Simulation summary

WGeSi (space group I4mm), (110)-oriented surface, t_film = 4.6 Å / DFT-PBE / vacuum work function 4.49 eV
Ga3Al5As4Sb4 (space group P3m1) / DFT-PBEsol / formation energy -0.20 eV/atom
SrCaTi2O6 (space group I-42m), (100)-oriented surface, t_film = 10.9 Å / DFT-HSE06 / electron affinity 3.10 eV
PtCoO2 (space group R-3m), (11-20)-oriented surface, t_film = 4.2 Å / PBE+U / electronic density of states near the Fermi level (within about 0.2 eV) 0.542 states/eV per atom
CdZnSnO4 (space group Pmc2_1), point defect N_O (site 1 of 4), x_N = 6.25% / DFT-PBE (remark: doubtful: the k-mesh, or the interpolation on it, may be too coarse) / net μ_spin per cell 1.031 μ_B
rhombohedral Sb2Se3, neutral point defect Sb_Se (6-fold site), Se-rich environment, 35 atoms per supercell / vdW-DF-cx (remark: doubtful: it includes the strain energy of another functional's geometry) / energy of formation 2.10 eV
ZnPb3 (space group Pm-3m) / DFT-PBEsol / ρ 10.67 g/cm³ / nearest-neighbor distance averaged over all atoms 3.356 Å / length of lattice vector a 4.746 Å / mean interatomic distance between lead and its 12 nearest neighbouring atoms 3.356 Å / mean interatomic distance between zinc and its 12 nearest neighbouring atoms 3.356 Å
δ′-Ti2N, (001)-oriented surface, t_film = 6.6 Å / DFT-r2SCAN / vacuum work function 3.59 eV